DFT results

When MoNb4Ge5Sb5 (P4/nmm) is calculated with r²SCAN (remark: the magnetic order is undecided), the largest atomic moment is 0.66 μB, the magnetisation is 0.00 T, the size of the spin polarisation at Fermi level is 0.00 % and the lead of parallel spins over the best other order is -3 meV per magnetic atom.

When CuLa15O24 (I4/m) is calculated with HSEsol, the energy of formation is -3.38 eV/atom.

We ran G0W0 with the Bethe-Salpeter equation (from r²SCAN) on Zn4Mg15O19 (R-3) (remark: estimated for the indirect exciton, with the direct one at 5.83 eV) and found that its theoretical optical gap by G0W0 and the Bethe-Salpeter equation is 5.64 eV.

When LiMg2Zn3Be3ScSe10 (Pm) is calculated with r²SCAN, the shear modulus is 29 GPa and the Young's modulus is 74 GPa.

When AlSiSe (R-3m) is calculated with HSE06, the theoretical band gap is 1.76 eV.

When BiPt2Sb (Pmma) is calculated with r²SCAN+rVV10, the shear modulus is 34 GPa and the Young's modulus is 93 GPa.

We ran r²SCAN on Ta2La2O7I2 (P42/m) and found that its net moment is 0.00 μB/atom.

When GaGe2Si15Te2 (C2/m) is calculated with HSE06, the theoretical least direct gap is 1.51 eV.

When BeZnCuSi4BN8 (Pmn21) is calculated with HSE06, the volume is 8.8 Å³/atom.

When the (11-23) Os5Ti3Ge2 surface (R-3m) is calculated with r²SCAN (remark: may be polar), the surface energy is 2.78 J/m2.

We ran HSE06 on GaCrV3MoO9 (P321) and found that its volume is 10.2 Å³/atom.

We ran r²SCAN on Hf2Sb (I4/mmm) and found that its volume is 21.9 Å³/atom.

When the point defect Cu_i in ordered Hg0.125Cd0.875Te (F-43m) is calculated with r²SCAN+rVV10, the volume that one added Cu atom takes up is 14.1 Å³ and the change of the cell's net moment with one Cu atom added is 0.00 μB.

We ran r²SCAN on the point defect V_Cd⁰ in AlCd2Pt5Si7 (R3m) (at the Cd-rich extreme) and found that its defect formation energy is 1.04 eV.

We ran r²SCAN on the (111) surface of tetragonal Fe2B (I4/mcm) and found that its surface energy is 2.84 J/m2.

We ran r²SCAN+rVV10, for its lowest face on K2BaGa4Si8Te24 (P422) and found that its surface energy is 0.20 J/m².